Simulation summary

Within PBEsol, the (112̄0) face of Zn₂AsI [P3m1, No. 156] (6.2 Å thick) is found to have an electron affinity χ of 3.6 eV.